{"compound": "TiNi2Ga intermetallic", "space_group": "P4/mmm", "method": "PET-OMat-S (machine-learned potential)", "Hill shear modulus [GPa]": 36.95, "Young's modulus (Voigt–Reuss–Hill average) [GPa]": 102.5, "stiffness matrix element C11 [GPa]": 169.1, "stiffness matrix element C12 [GPa]": 148.4, "stiffness matrix element C13 [GPa]": 131.6, "stiffness matrix element C33 [GPa]": 192.1}
{"compound": "MgAlAsO", "space_group": "Pca2_1", "method": "MACE-MPA-0 (machine-learned potential)", "Hill shear modulus [GPa]": 22.69, "Young's modulus (Voigt–Reuss–Hill average) [GPa]": 61.73, "highest zone-center phonon frequency of the computed cell [cm⁻¹]": 559.6, "ν_H": 0.361, "aggregate compressional wave velocity V_P [km/s]": 5.494, "shear sound speed (polycrystalline) [km/s]": 2.565}
{"compound": "Cd2SiGeP2Bi2", "space_group": "C2", "method": "PET-OMat-S (machine-learned potential)", "Hill shear modulus [GPa]": 17.73, "Young's modulus (Voigt–Reuss–Hill average) [GPa]": 46.96, "highest zone-center phonon frequency of the computed cell [cm⁻¹]": 389.2, "CdGePBi–CdSiPBi mixing energy (I212121 endmembers as reference) [meV atom⁻¹]": -0.783, "ν_H": 0.324, "aggregate compressional wave velocity V_P [km/s]": 3.400}
{"compound": "La2AsSb", "space_group": "P4/mmm", "method": "PET-OMat-S (machine-learned potential)", "Hill shear modulus [GPa]": 30.50, "Young's modulus (Voigt–Reuss–Hill average) [GPa]": 77.17, "stiffness matrix element C11 [GPa]": 93.83, "stiffness matrix element C12 [GPa]": 53.26, "stiffness matrix element C13 [GPa]": 17.06, "stiffness matrix element C33 [GPa]": 130.9}
{"compound": "LaPd2Al intermetallic", "space_group": "P6_3/mmc", "method": "SevenNet-l3i5 (machine-learned potential)", "Hill shear modulus [GPa]": 21.91, "Young's modulus (Voigt–Reuss–Hill average) [GPa]": 60.82, "stiffness matrix element C11 [GPa]": 130.1, "stiffness matrix element C12 [GPa]": 87.84, "stiffness matrix element C13 [GPa]": 71.76, "stiffness matrix element C33 [GPa]": 105.1}
{"compound": "Mg3HgO4", "space_group": "C2/m", "method": "MACE-MPA-0 (machine-learned potential)", "Hill shear modulus [GPa]": 51.36, "Young's modulus (Voigt–Reuss–Hill average) [GPa]": 135.8, "ν_H": 0.323, "aggregate compressional wave velocity V_P [km/s]": 5.537, "shear sound speed (polycrystalline) [km/s]": 2.834, "Debye temperature derived from elastic moduli [K]": 425.6}
{"compound": "KSeO4", "space_group": "P-1", "method": "DFT-PBEsol", "Hill shear modulus [GPa]": 8.60, "Young's modulus (Voigt–Reuss–Hill average) [GPa]": 22.02, "highest zone-center phonon frequency of the computed cell [cm⁻¹]": 932.2, "ν_H": 0.280, "aggregate compressional wave velocity V_P [km/s]": 3.135, "shear sound speed (polycrystalline) [km/s]": 1.733}
{"compound": "HgZn4S2Te3", "space_group": "R3m", "method": "MACE-MPA-0 (machine-learned potential)", "Hill shear modulus [GPa]": 17.38, "Young's modulus (Voigt–Reuss–Hill average) [GPa]": 45.86, "stiffness matrix element C11 [GPa]": 65.07, "stiffness matrix element C12 [GPa]": 28.87, "stiffness matrix element C13 [GPa]": 25.92, "stiffness matrix element C33 [GPa]": 93.22}
{"compound": "CsRbGe2F6", "space_group": "Pm", "method": "DFT-PBEsol", "Hill shear modulus [GPa]": 6.91, "Young's modulus (Voigt–Reuss–Hill average) [GPa]": 17.85, "ν_H": 0.292, "aggregate compressional wave velocity V_P [km/s]": 2.498, "shear sound speed (polycrystalline) [km/s]": 1.354}
{"compound": "In2GaN3 (indium gallium nitride)", "space_group": "Pm", "method": "SevenNet-0 (machine-learned potential)", "Hill shear modulus [GPa]": 57.35, "Young's modulus (Voigt–Reuss–Hill average) [GPa]": 149.6, "ν_H": 0.304, "empirical-model Hv [GPa]": 8.660, "aggregate compressional wave velocity V_P [km/s]": 5.618, "shear sound speed (polycrystalline) [km/s]": 2.979}
{"compound": "W2MoAl", "space_group": "Ama2", "method": "PET-MAD-S 1.6 (machine-learned potential)", "Hill shear modulus [GPa]": 140.8, "Young's modulus (Voigt–Reuss–Hill average) [GPa]": 346.0, "ν_H": 0.229, "aggregate compressional wave velocity V_P [km/s]": 5.497, "shear sound speed (polycrystalline) [km/s]": 3.260, "Debye temperature derived from elastic moduli [K]": 432.3}
{"compound": "SrCdF4 (strontium cadmium fluoride)", "space_group": "I4_1/a", "method": "DFT-r2SCAN", "Hill shear modulus [GPa]": 28.63, "Young's modulus (Voigt–Reuss–Hill average) [GPa]": 74.21, "stiffness matrix element C11 [GPa]": 135.0, "stiffness matrix element C12 [GPa]": 43.10, "stiffness matrix element C13 [GPa]": 28.15}
{"compound": "BAl2P2As", "space_group": "P3m1", "method": "PET-MAD-S 1.6+D3(BJ) (machine-learned potential)", "Hill shear modulus [GPa]": 57.60, "Young's modulus (Voigt–Reuss–Hill average) [GPa]": 143.0, "stiffness matrix element C11 [GPa]": 161.9, "stiffness matrix element C12 [GPa]": 49.94, "stiffness matrix element C13 [GPa]": 46.81, "stiffness matrix element C33 [GPa]": 226.3}
{"compound": "LaAuGe2 (lanthanum gold germanide)", "space_group": "R-3m", "method": "PET-OMat-S (machine-learned potential)", "Hill shear modulus [GPa]": 26.66, "Young's modulus (Voigt–Reuss–Hill average) [GPa]": 71.91, "stiffness matrix element C11 [GPa]": 136.1, "stiffness matrix element C12 [GPa]": 71.29, "stiffness matrix element C13 [GPa]": 47.13, "stiffness matrix element C33 [GPa]": 116.8}
{"compound": "Ba2Ag intermetallic", "space_group": "I4/mmm", "method": "PET-OMAD-S (machine-learned potential)", "Hill shear modulus [GPa]": 9.89, "Young's modulus (Voigt–Reuss–Hill average) [GPa]": 24.38, "stiffness matrix element C11 [GPa]": 33.48, "stiffness matrix element C12 [GPa]": 9.09, "stiffness matrix element C13 [GPa]": 7.13, "stiffness matrix element C33 [GPa]": 24.63}
{"compound": "Ca2Nb2O7 (calcium niobium oxide)", "space_group": "C2/m", "method": "DFT-r2SCAN", "Hill shear modulus [GPa]": 30.32, "Young's modulus (Voigt–Reuss–Hill average) [GPa]": 82.03, "ν_H": 0.353, "aggregate compressional wave velocity V_P [km/s]": 6.126, "shear sound speed (polycrystalline) [km/s]": 2.922}